Mg$_{5}$Cu$_{12}$Al$_{12}$ (I$\bar{4}$3m); r2SCAN; average volume per atom 14 Å^3/atom
CaAl$_{2}$As$_{2}$ (R$\bar{3}$m); HSE06+D3; average volume per atom 22 Å^3/atom
AuAlSnTe$_{4}$ (Imma); HSE06+D3; average volume per atom 27 Å^3/atom
VWO$_{4}$ (Pc); r2SCAN+U+rVV10; average volume per atom 11 Å^3/atom